{"compound": "amorphous InGaZnO4 of low density (4.75 g/cm³)", "system": "Zn atom (bonded to 3 O; 3.97 Å from the defect) at an O vacancy holding one H (charge +1; as H on metal; the missing O was bonded to 2 Ga and 1 Zn; nearest metals Zn at 2.0 Å, Ga at 2.5 Å, Ga at 3.3 Å, In at 3.6 Å and In at 3.7 Å)", "method": "HSE06 on r2SCAN geometries", "remark": "such values missed their lab check; a learned potential made the glass; includes a lasting rearrangement of the glass", "⁶⁷Zn C_Q [MHz]": 50.1}